Simulation summary

PET-OMat-S (machine-learned potential) predicts that Li$_2$MgCdN$_2$ (R3m, No. 160) has a G$_{VRH}$ of 52.75 GPa, a Hill-averaged Young's modulus of 133.1 GPa, a second-order elastic constant C$_{11}$ of 157.7 GPa, a second-order elastic constant C$_{12}$ of 42.59 GPa, a second-order elastic constant C$_{13}$ of 76.44 GPa and a second-order elastic constant C$_{33}$ of 133.3 GPa.